{"compound": "NaAuH2S2", "space_group": "Pm, no. 6", "system": "on the lattice of NaAgH2S2", "method": "PBE0", "calculated smallest direct gap [eV]": 2.678}
{"compound": "Li10SiP2Se12", "space_group": "P42mc, no. 105", "system": "-0.5% uniaxial strain along [100]", "method": "r2SCAN", "remark": "doubtful", "hole mass (harmonic mean over directions) [m_e]": 2.835}
{"compound": "C2Cl2FNS", "space_group": "P212121, no. 19", "system": "+3.6% biaxial strain in the (001) plane, other dimensions held", "method": "HSEsol", "calculated band gap [eV]": 5.17}
{"compound": "Zr2Pd2InP", "space_group": "I-42d, no. 122", "method": "PBEsol", "onset of strong absorption (10 per μm) [eV]": 1.223, "reflectance at 589 nm [%]": 52.12, "refractive index at 589 nm": 4.836, "extinction coefficient at 589 nm": 2.519, "refractive index at 193 nm": 1.897, "extinction coefficient at 193 nm": 2.546}
{"compound": "HfTi2S2Se4", "space_group": "P3m1", "method": "HSE06+D3(BJ)", "remark": "doubtful", "calculated smallest direct gap [eV]": 0.628}
{"compound": "Sn3P4", "space_group": "P-43m, no. 215", "system": "+1.6% biaxial strain in the (111) plane", "method": "vdW-DF3-opt2", "mean electron effective mass [electron masses]": 0.36}
{"compound": "K4CuAgSbBi", "space_group": "Cm, no. 8", "system": "+0.5% uniaxial strain along [001]", "method": "PBEsol", "hole mass (harmonic mean over directions) [m_e]": 1.298, "energy relative to the unstrained cell [meV/atom]": 0.027, "uniaxial stress, positive in tension [GPa]": 0.091}
{"compound": "RuZr5N5", "space_group": "C2/m", "method": "PBEsol", "volume [Å³ per atom]": 12.5}